pyrite-type palladium diarsenide, (100) surface plane, slab: large / RPBE / adsorption energy of atomic carbon at the GGA-RPBE level 3.78 eV / ΔE_CH₃* (RPBE) 0.53 eV / DFT-RPBE adsorption energy of atomic carbon minus that of CH₃ 3.25 eV
bismuth ruthenium oxide Bi₂₅RuO₄₀ (R3, no. 146), bands: r2scan, kelvin: 600 / r2SCAN+DMFT on the frontier bands at 600 K, paramagnetic / Eg from paramagnetic frontier-band DMFT 2.2 eV / long-lived local moment along one axis from paramagnetic DMFT on the frontier bands 3 μB
Ni3Si8 (P-3m1) / DFT-r2SCAN / net magnetic moment μ 0.0 μB/atom
BaLa2O4 (P3m1) / r2SCAN+rVV10 / atomic volume 18 Å³ per atom
Pa-Ta compound PaTa (P4/nmm, no. 129), (001) surface plane / DFT-r2SCAN / E_vac − EF 3.1 eV
Lu-Pd compound Lu₄Pd₃ (I4/mmm, no. 139), (105) surface plane / DFT-r2SCAN / specific surface energy 1.3 J/m2
lithium zinc nitride Li₅Zn₂N₃ (R3m, no. 160) / DFT-r2SCAN / calculated energy gap 1.0 eV
CsNb3Sb3 (P-3m1) / r2SCAN+rVV10 / atomic volume 27 Å³ per atom
boron trioxide (B₂O₃) (C2/c, no. 15) / an optimally tuned hybrid (PBE-based) / calculated optimally tuned hybrid-functional separation between the lowest direct gap and the fundamental gap 0.26 eV / tuned amount of Fock exchange in the short range 38.6 % / spread of the WF selected for tuning 0.70 Å²
rocksalt lead(II) selenide / r2SCAN+rVV10 / formation energy -0.7 eV per atom [expt.: formation enthalpy -103 kJ/mol, or -0.534 eV/atom (cubic)]
YRhO3 (Cmcm) / DFT-HSE06 / calculated energy gap 3.0 eV
TeSe₅ (C2, no. 5) / DFT-HSE06 / calculated energy gap 1.4 eV
lithium bismuth sulfide Li₇BiS₂ (I4₁/amd, no. 141) / r2SCAN+rVV10 / formation energy -1.1 eV per atom
B₁₄As₃P₁₁ (P3m1, no. 156) / r2SCAN+rVV10 / atomic volume 12 Å³ per atom
Cd3Te2Cl2 (P42/nmc) / G0W0 from r2SCAN (with r2SCAN's spin-orbit coupling added) / calculated minimum direct band gap (G0W0+SOC) 2.12 eV / smallest vertical gap minus band gap by single-shot GW including spin-orbit effects 0.00 eV
copper zinc aluminum selenide CuZn₂AlSe₄ (I4̄2m, no. 121), (101) surface plane, slab: large / the study of adsorption in HSE06 (starting from r2SCAN's structures) / ΔE_ads(CO) at the HSE06 level -0.61 eV